With r2SCAN, we obtain for vacancy-mediated migration of Ir in Ru2Al3 (space group I4/mmm, No. 139) (on Ru's site, paired with a vacancy of Ru) a magnetic moment of the iridium atom in the minimum-energy configuration of 0 Bohr magnetons, a relaxation volume in the lowest-energy state of -1.4 Å^3, a closest Ir-Al contact in the lowest-energy structure of 2.50 Å and a closest Ir-Ru contact in the lowest-energy structure of 3.00 Å.